Simulation summary

crystal	space group	functional	largest atomic moment [μB]	magnetisation [T]	lead of parallel spins over the best other order [meV per magnetic atom]
Mg2TaVO6	R3	PBE	1.37	0.00	-2